Computed values

According to PBEsol on r2SCAN+rVV10 geometries, a (111) superlattice composed of the perovskites SrTiO3 and CaTiO3 (1/3 cation monolayers per period, unstressed, P21 phase, a ≤ b ≤ c in pseudocubic notation) (remark: this method missed its lab check) has an optical relative permittivity parallel to a of 6.29, a relative permittivity at optical frequencies for E ∥ b of 6.25 and a c-axis electronic dielectric constant of 6.25.

According to r2SCAN, a Zn atom (bonded to 4 O; 3.73 Å from the defect) at an O vacancy holding one H (charge +1; as H on metal; the missing O was bonded to 2 In and 1 Zn; nearest metals Zn at 1.9 Å, In at 1.9 Å, In at 2.1 Å, Zn at 3.4 Å and Zn at 3.5 Å) in a-InZnO (In:Zn = 1:1) (remark: not checked against measurements; a learned potential made the glass; without the cell's charged background, about 0.2 eV higher per unit of positive charge; with the core hole its sign may differ) has a Zn 1s binding energy shift in the initial-state approximation, relative to the Zn mean in the pristine film of 0.17 eV and a defect-induced initial-state shift in the Zn 1s binding energy of the same atom of 0.08 eV.